DFT results

1. La2SeF2Cl2 in R-3m: HISS calculated band gap 4.11 eV
2. ZrO2 in P42/nmc: mBEEF calculated band gap 4.70 eV; vs measured: band gap = 5.8 eV (tetragonal)
3. CsRb3Cd2Sn2Te8 in P222: LC-ωPBE calculated band gap 6.05 eV
4. CoIrPd6Zn8 in I4/mmm: optB88-vdW calculated band gap 0.00 eV
5. Nb2WMoC4 in P3m1: HISS calculated band gap 0.00 eV
6. Li2PbO3, (010) film, about 14 Å thick: DFT-r2SCAN calculated band gap 1.51 eV
7. ordered Si0.5Sn0.5 in P-3m1, (10-10) slab, H-terminated 3.7 Å slab: DFT-HSE06 calculated band gap 2.27 eV
8. CaCo2Si2, (100) film, about 10 Å thick, with Ni for the outermost Co: DFT-HSE06 calculated band gap 0.00 eV
9. Sc3Pd7 in C2/m, (100) surface, 7.0 Å film: HSE12s calculated band gap 0.00 eV
10. ScHfIrCo in F-43m, (110) slab, thickness t = 9.0 Å: DFT-HSE06 calculated band gap 0.00 eV
11. PtZnIn in F-43m, (110) slab, thickness t = 10.9 Å: DFT-HSE06 calculated band gap 0.00 eV
12. Cs2YbBrCl3 in Immm: DD-r2SCANH (remark: 4f levels left out) calculated band gap 7.97 eV